Compound & Space group & Theory & Net moment [μB/atom] \\
\hline
KAsS2 & C2/c & r2SCAN meta-GGA & 0.0 \\
AlLa3 & Pm-3m & DFT (PBEsol) & 0.0 \\
GaCuLi & P63/mmc & DFT (PBEsol) & 0.0 \\
CaAgSb & P63mc & r2SCAN meta-GGA & 0.0 \\
Bi2PbS4 & R-3m & DFT (PBEsol) & 0.0 \\
BeCaI4 & Cmcm & r2SCAN+rVV10 & 0.0 \\
TlIn5S8 & Cm & r2SCAN meta-GGA & 0.0 \\
ScCdKTe3 & Cmcm & DFT (PBEsol) & 0.0 \\
LaTlPb2 & P4/mmm & r2SCAN meta-GGA & 0.0 \\
PdCaLiGe & Pnma & r2SCAN meta-GGA & 0.0 \\
CaPtCd & P-62m & r2SCAN meta-GGA & 0.0 \\
Th2(CN2)N2 & P63/mmc & r2SCAN meta-GGA & 0.0 \\
PtSn2 & Pnnm & r2SCAN meta-GGA & 0.0 \\
RbBaP & P63/mmc & r2SCAN+rVV10 & 0.0 \\
infinite-layer SrFeO2 & P4/mmm & r2SCAN meta-GGA & 0.0 \\
NiYAs & P-6m2 & r2SCAN meta-GGA & 0.0 \\